Calculated properties

Task: estimate the HSE06 result for orthorhombic ZnNiRhCa₂ (Imm2) (at 9 GPa).
Answer: lowest zone-center optical phonon frequency (negative if imaginary) 121.0 cm^-1

Task: estimate the HSE06 result for ZrAuCd4 (P6/mmm).
Answer: ΔHf -0.1 eV/atom